Simulation summary

formula & case & theory & remark & (0/2-) thermodynamic transition level below the conduction band edge [eV] & (0/2-) thermodynamic transition level above the valence band edge [eV] \\
\hline
interstitial oxygen in amorphous In$_2$O$_3$ & site hosting a peroxo group at defect charge 0, one O bound to two In (2.21, 2.42 Å) and the other to three In (2.25, 2.32, 2.56 Å) & DD-PBE0 & a learned potential made the glass; not checked against measurements, and a related check on crystals missed; one site in one model & 1.11 & 1.39 \\